Simulation summary

Formula	System	Theory	Energy relative to the unstrained cell [meV/atom]	Mean in-plane stress, positive in tension [GPa]
CsCl-type LuAu	(001) in-plane biaxial strain of +3%, no out-of-plane cell relaxation	CHGNet 0.3.0 (machine-learned potential)	22.57	4.985